According to GFN1-xTB (tight binding), Ga3AlAs4 (space group I-42m) (+1.5% biaxial strain in the (100) plane, other dimensions held) (remark: without LO-TO splitting) has a highest optical phonon frequency at Γ of 306 cm^-1.
At the DFT (PBEsol) level, AlInO₃ (space group #194) (-1% (0001) biaxial strain) shows a computed direct gap E_g,dir of 2.704 eV.
At the HSE06@PBE level, MgZnO2 (space group P3m1) (P3m1 order with 33% unlike pairs) shows a computed E_gap of 3.41 eV. When Mg0.5Zn0.5O (alloy) is measured, the band gap is 4.5 eV (film).
At the DFT-LDA level, Mg2Br3I (space group P3m1) (+1.5% uniaxial strain along [11-20]) shows a computed direct gap E_g,dir of 2.686 eV.
According to PET-OMAD-S (machine-learned potential), ZrHf₃N₄ (space group #15) has a compression modulus of 259 GPa.
According to DFT (PBEsol), TlNaTiF6 (space group F-43m) has a ⟨ε_∞⟩ of 2.458.
At the rev-vdW-DF2 level, InFePBr (space group P4mm) shows an average volume per atom of 21.8 Å^3/atom.
At the r2SCAN meta-GGA level, Nb₂HfPb₃O₉ (space group #65) shows a density ρ of 9.213 g/cm³, an average distance from each atom to its closest neighbor of 2.194 angstrom, an a-axis lattice constant of 5.773 angstrom, a lattice parameter b of 17.30 angstrom, a lattice constant c of 4.079 angstrom and a Nb-site bond length averaged over the 6 nearest neighbours of 2.030 angstrom.